Task: estimate the HSEsol result for a (101)-oriented surface of CuO₄S [P4̄2c] (slab thickness = 3.9 Å).
Answer: net spin moment 0.17 Bohr magnetons per atom

Task: estimate the rigid-ion Morse (force field) result for a (101̄1)-oriented surface of O₃SrTi [R3̄] (slab thickness = 17.8 Å).
Answer: surface energy γ 1.03 J m⁻²

Q: What does r2SCAN give for As₂La₂PdPt [P6̄m2]?
A: The volume is 22.5 A^3/atom.

Q: What does r2SCAN give for a neutral Rh vacancy (V_Rh) in CaRh₂Y [P4/mmm] (32-atom supercell)?
A: The average outward breathing displacement of the defect's nearest neighbours is 0.007 Å and the max. displacement of host atoms is 0.015 Å.

Q: What does PBEsol give for Ba3CaAu2O4Cl2 [Pm] (remark: doubtful)?
A: The direction-averaged hole mass m_h (harmonic mean) is 4.055 m_e.

Task: estimate the LDA result for a neutral Al vacancy (site 3 of 4) in In2Al4P5As [P3m1] (48-atom cell) (remark: doubtful: the moment doesn't fit the electron count, so bands are partly filled on this k-mesh).
Answer: total spin magnetic moment of the cell 1.199 μB and maximum local spin moment 0.263 μB

Task: estimate the HSE06 result for a neutral Cd vacancy (next to 2 S and 2 Se) in Cd4SSe3 [Pmm2] (32-atom cell, from the pure elements) (remark: doubtful: it includes the strain energy of another functional's geometry).
Answer: formation enthalpy 4.77 eV

Q: What does PBEsol give for Fe4CoNi7 [P-1]?
A: The D(E) averaged from about 0.4 eV below to about 0.4 eV above E_F is 1.005 states/eV per atom, the near-E_F spin polarization is -53.46 % and the maximum local spin moment is 2.651 μB.

Q: What does r2SCAN give for the (100) surface of K2LaReN4 [I-4] (15.2 Å film)?
A: The calculated lowest direct bandgap is 2.300 eV.

Task: estimate the LDA result for Ga at the Al position (Ga_Al) in Al₃Cu₂Hf₃Rh [P31m] (substitution level 1/9) (remark: doubtful: it includes the strain energy of another functional's geometry).
Answer: substitution energy 0.03 eV

Q: What does SevenNet-l3i5 (machine-learned potential) give for CuGa₂Ru [P4/mmm] (remark: doubtful: it relaxed to a cell whose proportions differ from the given one's by over 8%)?
A: The heat of formation is -0.16 eV atom⁻¹.

Q: What does r2SCAN+SOC give for vanadium at the W position (site 2 of 2) in Co₃Ru₃W₂ [P6̄m2] (substitution level 1/6)?
A: The D(E) averaged from about 0.4 eV below to about 0.4 eV above E_F is 0.919 states/eV per atom.

Q: What does PBEsol give for Ca at the La position (Ca_La) in CuIr₄La₂P₃ [P4̄m2] (substitution level 1/6)?
A: The D(E) averaged from about 0.4 eV below to about 0.4 eV above E_F is 0.378 states/eV per atom.

Task: estimate the r2SCAN+D4 result for Li at the Si position (Li_Si) (site 2 of 2) in moganite (O₂Si) (substitution level 1/18).
Answer: substitution energy 11.20 eV

Task: estimate the PBEsol+DMFT result for a (100)-oriented surface of Mo₈Ti [C2/m] (slab thickness = 12.0 Å).
Answer: maximum long-time d-shell magnetic moment in the paramagnetic phase 0.177 μB, instantaneous d-shell moment (maximum over sites) 1.837 μB and effective mass enhancement 1.122

Task: estimate the HSE06 result for Pb substituting for Si (site 1 of 3) in Y2Ir3Si5 [C2/c] (1 in 20) (remark: doubtful: it includes the strain energy of another functional's geometry).
Answer: substitution energy 2.74 eV